Relaxed structures from a DFT study of a free-standing (001) film of 6 cation layers cut from tetragonal (P42/nmc) Hf0.5Zr0.5O2; indexed on a 3.6 × 3.6 × 5.2 Å cell, Hf and Zr in alternate planes, at +1.5% biaxial strain, bare

They can include metastable forms, forms that only their symmetry keeps from distorting, and reference structures, such as a clean host or a free molecule. Many lattices were held, and may come from another functional. Learned potentials proposed many of the starting structures, and made any amorphous part.

A film (6 Hf, 24 O and 6 Zr atoms), relaxed in r2SCAN+rVV10:
36
Lattice="5.1387 0 0 0 5.1392 0 0 0 29" pbc="T T F"
O 0.841 1.731 6.976
O 3.441 4.276 6.977
Zr 2.096 0.471 7.838
Hf 4.675 3.044 7.884
O 3.559 1.581 8.713
O 1.007 4.139 8.743
O 1.215 1.339 9.668
O 3.818 3.913 9.686
Zr 2.724 2.408 10.585
Hf 0.172 4.98 10.604
O 4.015 1.16 11.541
O 1.414 3.694 11.528
O 1.425 1.113 12.197
O 4.019 3.723 12.24
Hf 0.17 2.382 13.149
Zr 2.738 4.98 13.2
O 1.339 3.759 14.121
O 3.895 1.285 14.169
O 1.234 1.293 14.828
O 3.788 3.958 14.879
Hf 4.959 0.194 15.848
Zr 2.389 2.735 15.801
O 3.704 1.464 16.801
O 1.109 3.995 16.76
O 1.116 1.421 17.457
O 3.715 4.022 17.471
Zr 2.407 0.171 18.413
Hf 4.959 2.738 18.396
O 3.916 1.24 19.331
O 1.313 3.806 19.313
O 1.573 0.998 20.285
O 4.124 3.578 20.256
Hf 0.457 4.673 21.115
Zr 3.036 2.107 21.162
O 4.291 0.847 22.024
O 1.691 3.442 22.021

A film (6 Hf, 24 O and 6 Zr atoms), relaxed in r2SCAN+rVV10:
36
Lattice="5.1387 0 0 0 5.1392 0 0 0 29" pbc="T T F"
O 1.63 0.914 6.994
O 4.228 3.464 7.005
Hf 0.398 2.146 7.903
Zr 2.973 4.725 7.865
O 1.513 3.607 8.734
O 4.063 1.058 8.772
O 1.26 1.271 9.695
O 3.856 3.856 9.699
Hf 4.902 0.215 10.629
Zr 2.345 2.781 10.605
O 3.645 1.486 11.566
O 1.068 4.042 11.559
O 1.032 1.495 12.222
O 3.641 4.092 12.235
Zr 2.353 0.229 13.209
Hf 4.932 2.79 13.186
O 3.517 1.661 14.16
O 0.947 4.172 14.181
O 0.953 1.601 14.819
O 3.517 4.231 14.841
Hf 4.936 0.214 15.811
Zr 2.359 2.792 15.795
O 3.662 1.53 16.765
O 1.052 4.076 16.779
O 1.096 1.49 17.441
O 3.669 4.068 17.433
Zr 2.371 0.225 18.394
Hf 4.928 2.798 18.372
O 3.881 1.298 19.301
O 1.285 3.855 19.305
O 4.088 3.641 20.228
O 1.536 1.052 20.264
Zr 2.996 2.169 21.134
Hf 0.421 4.73 21.096
O 4.252 0.909 21.995
O 1.654 3.498 22.006
